H2 adsorbed on amorphous Al₂O₃ at an OH density of 7.2 per nm² with adsorbed Ru(chd)(CO)₂*, formed by loss of CO from Ru(chd)(CO)₃ (1.11 nm² cell) was studied in r²SCAN+rVV10 (remark: one patch of a glass that a learned potential made; the slab has a lower form), where its minimum adsorbate–surface H–H distance equals 2.28 Å and its net molecular charge in the adsorbed state (Bader partitioning) equals 0.00 e.

Within r²SCAN+rVV10, tetraisopropoxohafnium adsorbed on a full inhibitor layer of (dimethylamino)trimethylsilane (bound by SiMe3(NMe2) + H* → SiC3H9* + C2H7N; 2.5 per nm²) on amorphous HfO₂ with 6.7 OH/nm² (1.19 nm² cell) (remark: crowded by its periodic images; one patch of a glass that a learned potential made) is found to have a minimum adsorbate–surface H–H distance of 2.00 Å, a Hf height of the precursor above the pristine layer's top heavy atom of 1.3 Å and a net molecular charge in the adsorbed state (Bader partitioning) of 0.00 e.

H2 adsorbed on a full inhibitor layer of trimethoxy(propyl)silane (bound by Si(nPr)(OMe)3 → SiC5H13O2* + CH2O* + ½ H2; 2.0 per nm²) on bare Mo(110) (1.54 nm² cell) was studied in r²SCAN+rVV10, where its minimum adsorbate–surface H–H distance equals 2.66 Å and its net molecular charge in the adsorbed state (Bader partitioning) equals 0.00 e.

Within r²SCAN+rVV10, H2 adsorbed on a full inhibitor layer of C6H6 (bound by C6H6 → C6H5* + ½ H2; 2.7 per nm²) on pristine W(110) (1.48 nm² cell) is found to have a minimum adsorbate–surface H–H distance of 2.37 Å and a net molecular charge in the adsorbed state (Bader partitioning) of 0.00 e.

H2 adsorbed on a full inhibitor layer of bis(dimethylamino)dimethylsilane (bound by SiMe2(NMe2)2 + H* → SiC4H12N* + C2H7N; 2.8 per nm²) on wurtzite-type CoO(0001) surface with a bridging OH coverage of 5.7 nm⁻² (model of the native oxide of Co) (1.40 nm² cell) was studied in r²SCAN+rVV10, where its minimum adsorbate–surface H–H distance equals 2.62 Å and its net molecular charge in the adsorbed state (Bader partitioning) equals 0.00 e.

Within r²SCAN+rVV10, H2 adsorbed on hydroxylated monoclinic ZrO2(-111), with 4.5 bridging OH per nm², carrying the product of O-H* + Mo(MeCp)(CO)2(NO) → O-Mo(CO)2(NO)* + MeCpH (1.33 nm² cell) (remark: the reference surface relaxed to a lower form) is found to have a minimum adsorbate–surface H–H distance of 2.44 Å and a net molecular charge in the adsorbed state (Bader partitioning) of 0.00 e.

Within r²SCAN+rVV10, H2 adsorbed on TiN(111) covered by a full O layer sitting where the next N layer would be, one-third H-terminated, with the O-WF₅* formed by O-H* + WF₆ → O-WF₅* + HF (0.93 nm² cell) is found to have a minimum adsorbate–surface H–H distance of 2.12 Å and a net molecular charge in the adsorbed state (Bader partitioning) of 0.01 e.

H2O adsorbed on a full inhibitor layer of 1,3-dimethylimidazol-2-ylidene (bound by IMe → C5H7N2* + ½ H2; 3.4 per nm²) on bare Cu(111) (1.48 nm² cell) was studied in r²SCAN+rVV10, where its minimum adsorbate–surface H–H distance equals 1.87 Å and its net molecular charge in the adsorbed state (Bader partitioning) equals -0.04 e.

H2 adsorbed on amorphous Ta₂O₅ with 4.7 OH/nm² after O-H* + Ru(cymene)(chd) → O-Ru(cymene)(chd·H)* (1.27 nm² cell) was studied in r²SCAN+rVV10 (remark: one patch of a glass that a learned potential made; the slab has a lower form), where its minimum adsorbate–surface H–H distance equals 2.12 Å and its net molecular charge in the adsorbed state (Bader partitioning) equals 0.00 e.

H2 adsorbed on amorphous TiO₂ at 4.1 OH·nm⁻² bearing the O-Mo(PhEt)(PhEt·H)* species left when Mo(PhEt)2 reacts with O-H* and the H goes onto one ethylbenzene ring (1.46 nm² cell) was studied in r²SCAN+rVV10 (remark: one patch of a glass that a learned potential made; the precursor's own reaction is doubtful), where its minimum adsorbate–surface H–H distance equals 2.49 Å and its net molecular charge in the adsorbed state (Bader partitioning) equals 0.00 e.

Within r²SCAN+rVV10, H2 adsorbed on AlN(0001), with NH2 on three in four of the top Al atoms and NH3 on the rest, carrying the product of N-H* + Ru(dmpd)2 → N-Ru(dmpd)* + Hdmpd (1.00 nm² cell) (remark: the polar slab has an unscreened field; the precursor's own reaction is doubtful; the reference surface relaxed to a lower form) is found to have a minimum adsorbate–surface H–H distance of 2.50 Å and a net molecular charge in the adsorbed state (Bader partitioning) of 0.00 e.

Within r²SCAN+rVV10, trihydrido(trimethylamine)aluminium adsorbed on amorphous SiO₂ with 4.1 OH/nm² (1.45 nm² cell) (remark: one patch of a glass that a learned potential made; the slab has a lower form) is found to have a minimum adsorbate–surface H–H distance of 1.48 Å and a net molecular charge in the adsorbed state (Bader partitioning) of 0.13 e.

H2 adsorbed on Si(100)-(2×1), with one H on each dimer atom, carrying the product of Si-H* + RuCp2 → Si-Ru(C5H5)* + CpH (1.18 nm² cell) was studied in r²SCAN+rVV10, where its minimum adsorbate–surface H–H distance equals 2.77 Å.

H2 adsorbed on disordered RuO2 layer on Ru(0001), with 3.8 OH per nm² (a model of ruthenium's native oxide), carrying the product of O-H* + MoO2Br2 → O-MoO2Br* + HBr (1.57 nm² cell) was studied in r²SCAN+rVV10 (remark: one patch of a glass that a learned potential made), where its minimum adsorbate–surface H–H distance equals 2.07 Å and its net molecular charge in the adsorbed state (Bader partitioning) equals 0.01 e.